Simulation summary

Q: What does SCAN give for Re5As4 (space group #87)?
A: The density of electronic states g(E) within roughly 0.2 eV on either side of the Fermi level is 0.635 states/eV per atom.

Task: estimate the DFT (LDA) result for double perovskite MoVSr2O6 (remark: not the ground state; doubtful).
Answer: density of electronic states g(E) within roughly 0.2 eV on either side of the Fermi level 0.351 states/eV per atom

Q: What does DFT-PBEsol give for CuAl (space group #166) (biaxially strained by -2% in the (0001) plane)?
A: The density of electronic states g(E) within roughly 0.2 eV on either side of the Fermi level is 0.320 states/eV per atom, the avg. Fermi velocity vF is 8.846 10⁵ m/s, the E_strained − E_unstrained is 8.903 meV atom⁻¹ and the mean biaxial stress (tension positive) is -5.449 GPa.

Q: What does DFT (LDA) give for copper (space group #227)?
A: The density of electronic states g(E) within roughly 0.2 eV on either side of the Fermi level is 0.332 states/eV per atom.

Q: What does DFT-PBEsol give for PbSn2Si5 (space group #35) (under biaxial strain of +2% in the (001) plane, other dimensions fixed)?
A: The density of electronic states g(E) within roughly 0.2 eV on either side of the Fermi level is 0.084 states/eV per atom, the E_strained − E_unstrained is 8.549 meV atom⁻¹ and the mean biaxial stress (tension positive) is 2.624 GPa.

Q: What does DFT-PBEsol give for FeMoSi2 (space group P21) (+1.5% shear strain between [010] and [100])?
A: The density of electronic states g(E) within roughly 0.2 eV on either side of the Fermi level is 0.781 states/eV per atom, the spin polarisation near the Fermi level is 3.16 %, the maximum local spin moment is 0.334 Bohr magnetons, the E_strained − E_unstrained is 0.995 meV atom⁻¹ and the τ_shear is 1.674 GPa.

Q: What does LAK give for GaB2N2Sb (space group #156)?
A: The density of electronic states g(E) within roughly 0.2 eV on either side of the Fermi level is 0.132 states/eV per atom.

Task: estimate the DFT-PBEsol result for Ni2PdCoFe6 (space group #99) (uniaxial strain ε = +3% along [100]).
Answer: density of electronic states g(E) within roughly 0.2 eV on either side of the Fermi level 0.997 states/eV per atom, spin polarisation near the Fermi level -53.42 %, maximum local spin moment 2.818 Bohr magnetons, E_strained − E_unstrained 2.647 meV atom⁻¹ and stress along the uniaxial loading direction (positive for tension) 1.946 GPa

Q: What does DFT-PBE give for Pd4GeSi (space group #12) (biaxially strained by -1.2% in the (001) plane)?
A: The density of electronic states g(E) within roughly 0.2 eV on either side of the Fermi level is 0.356 states/eV per atom.

Task: estimate the PBEsol+SOC result for Si2CGe (space group Pmm2) (+6.75% shear strain between [100] and [001]).
Answer: density of electronic states g(E) within roughly 0.2 eV on either side of the Fermi level 0.159 states/eV per atom and avg. Fermi velocity vF 4.958 10⁵ m/s

Q: What does DFT-PBE give for Mo2S3Se (space group #156)?
A: The density of electronic states g(E) within roughly 0.2 eV on either side of the Fermi level is 0.397 states/eV per atom.

Task: estimate the DFT-PBE result for a freestanding sheet of cerium tritelluride (under an in-plane biaxial strain of +2%) (remark: doubtful).
Answer: density of electronic states g(E) within roughly 0.2 eV on either side of the Fermi level 1.596 states/eV per atom and spin polarisation near the Fermi level 80.63 %

Q: What does DFT-PBE give for Ni2CoGe6 (space group #139) (biaxially strained by -1% in the (001) plane)?
A: The density of electronic states g(E) within roughly 0.2 eV on either side of the Fermi level is 0.403 states/eV per atom, the E_strained − E_unstrained is 1.401 meV atom⁻¹ and the mean biaxial stress (tension positive) is -1.352 GPa.

Q: What does DFT-PBE give for CsMoF3 (space group Pm-3m)?
A: The density of electronic states g(E) within roughly 0.2 eV on either side of the Fermi level is 1.064 states/eV per atom.

Task: estimate the DFT-PBE result for Ni2IrFe (space group #164) (at the lattice parameters of FeCoNi2).
Answer: density of electronic states g(E) within roughly 0.2 eV on either side of the Fermi level 1.268 states/eV per atom, avg. Fermi velocity vF 2.598 10⁵ m/s, spin polarisation near the Fermi level -22.69 %, maximum local spin moment 2.479 Bohr magnetons, direction-averaged Drude plasma frequency 5.861 eV and intraband plasma energy for polarisation parallel to the basal plane 6.691 eV

Q: What does AM05 give for Ta (space group Im-3m)?
A: The density of electronic states g(E) within roughly 0.2 eV on either side of the Fermi level is 1.295 states/eV per atom and the avg. Fermi velocity vF is 6.144 10⁵ m/s.

Q: What does SCAN give for LiZr2NiIn (space group Cmmm)?
A: The density of electronic states g(E) within roughly 0.2 eV on either side of the Fermi level is 0.775 states/eV per atom.

Task: estimate the DFT-r2SCAN result for AlGaB2Sb4 (space group #25).
Answer: density of electronic states g(E) within roughly 0.2 eV on either side of the Fermi level 0.272 states/eV per atom

Task: estimate the DFT-r2SCAN result for AuLi2Sb (space group #216).
Answer: density of electronic states g(E) within roughly 0.2 eV on either side of the Fermi level 0.051 states/eV per atom

Q: What does vdW-DF give for δ-vanadium(III) nitride?
A: The density of electronic states g(E) within roughly 0.2 eV on either side of the Fermi level is 0.848 states/eV per atom and the avg. Fermi velocity vF is 4.351 10⁵ m/s.

Task: estimate the rSCAN result for Al5CuPt2 (space group #6) (at the lattice parameters of Ni2CuAl5).
Answer: density of electronic states g(E) within roughly 0.2 eV on either side of the Fermi level 0.267 states/eV per atom

Task: estimate the DFT-PBEsol result for In3PdNi2 (space group #65) (at 12 gigapascals).
Answer: density of electronic states g(E) within roughly 0.2 eV on either side of the Fermi level 0.447 states/eV per atom

Q: What does DFT-PBEsol give for fluorite-type gold dialuminide (uniaxial strain ε = -0.8% along [001])?
A: The density of electronic states g(E) within roughly 0.2 eV on either side of the Fermi level is 0.300 states/eV per atom, the avg. Fermi velocity vF is 11.01 10⁵ m/s, the E_strained − E_unstrained is 0.260 meV atom⁻¹ and the stress along the uniaxial loading direction (positive for tension) is -0.621 GPa.

Task: estimate the DFT (LDA) result for Al6TaTi (space group #12).
Answer: density of electronic states g(E) within roughly 0.2 eV on either side of the Fermi level 0.308 states/eV per atom

Task: estimate the PBE+D3 result for Lu2PBi (space group R-3m).
Answer: density of electronic states g(E) within roughly 0.2 eV on either side of the Fermi level 0.297 states/eV per atom and avg. Fermi velocity vF 5.756 10⁵ m/s

Task: estimate the DFT (LDA) result for FeMnCr4B4 (space group #83) (at the lattice parameters of Mo4MnFeB4).
Answer: density of electronic states g(E) within roughly 0.2 eV on either side of the Fermi level 0.942 states/eV per atom, spin polarisation near the Fermi level 14.18 % and maximum local spin moment 1.778 Bohr magnetons

Task: estimate the PW91 result for MgAgCu (space group Imma).
Answer: density of electronic states g(E) within roughly 0.2 eV on either side of the Fermi level 0.382 states/eV per atom

Q: What does DFT-r2SCAN give for SnCd3Se2Te2 (space group P4mm)?
A: The density of electronic states g(E) within roughly 0.2 eV on either side of the Fermi level is 0.172 states/eV per atom.

Q: What does DFT-PBE give for NiCoGeSi (space group #31)?
A: The density of electronic states g(E) within roughly 0.2 eV on either side of the Fermi level is 0.370 states/eV per atom.

Task: estimate the rev-vdW-DF2 result for ReHfS2Se2 (space group #187) (biaxially strained by +1.2% in the (0001) plane).
Answer: density of electronic states g(E) within roughly 0.2 eV on either side of the Fermi level 0.407 states/eV per atom, E_strained − E_unstrained 3.935 meV atom⁻¹ and mean biaxial stress (tension positive) 2.545 GPa

Task: estimate the DFT-PBE result for Co3AgCuIn (space group P3m1).
Answer: density of electronic states g(E) within roughly 0.2 eV on either side of the Fermi level 1.398 states/eV per atom, spin polarisation near the Fermi level -69.00 % and maximum local spin moment 1.397 Bohr magnetons

Task: estimate the MS2 result for PdSr2TeO6 (space group #87) (at the lattice parameters of Sr2NiTeO6).
Answer: density of electronic states g(E) within roughly 0.2 eV on either side of the Fermi level 0.187 states/eV per atom